First-principles data

TaZn3 in I4/mmm | PBEsol | K0: 140 GPa
Ge2S3H2 in R-3, (0001) plane strained biaxially by +1.5% | HSE06+D3 | V/N: 22.1 Å^3/atom
Ta2W9Mo in P-3m1, +0.8% biaxial strain in the (11-20) plane | PBEsol | DOS near EF (about ±0.4 eV): 0.397 states/eV per atom | energy relative to the unstrained structure: 3.030 meV/atom | mean in-plane stress σ∥ (positive = tensile): 3.997 GPa
Co2Ti5 in C2/c | r²SCAN | calculated bandgap: 0.00 eV
GaZnPd2Y4 in R-3m | r²SCAN | density: 6.600 g/cm^3 | mean NN distance: 3.050 Å | cell parameter a: 4.996 Å | cell length c: 24.57 Å | mean bond length between the Pd site and its 14 nearest neighbours: 3.266 Å
PbCuDy in F-43m | PBEsol | elastic constant C12: 37.65 GPa | elastic constant C44: 26.04 GPa | maximum local spin moment: 4.737 μB | νH: 0.293 | polycrystalline longitudinal elastic wave velocity vl: 3.218 km/s | transverse elastic wave velocity in the polycrystal: 1.742 km/s
Mn2CoPt2Ni in P4mm | r2SCAN+rVV10 (remark: not the ground state) | calculated bandgap: 0.00 eV
HfZr2NiSi4 in Pm, -2.25% biaxial strain in the (010) plane | r²SCAN | V/N: 16.2 Å^3/atom
AgAuLa2Si2 in P-6m2 | HSE06 (remark: doubtful: it includes the strain energy of another functional's geometry) | ΔHf: -0.77 eV atom⁻¹
Al6Ga2Mn in P-62m, uniaxial strain ∥ [0001]: +2%, transverse dimensions constant | MACE-MPA-0 (machine-learned potential) | energy relative to the unstrained structure: 1.544 meV/atom | uniaxial stress (+ tensile, − compressive): 1.566 GPa
IrSrBaO4 in Cmcm | PBEsol (remark: doubtful: the cells may be in different spin or electronic states, so their differences needn't come from the stated change) | DOS near EF (about ±0.4 eV): 0.450 states/eV per atom
BaHfTa2O8 in P-3m1 | PBEsol (remark: without LO-TO splitting) | ω_max(Γ): 974 cm^-1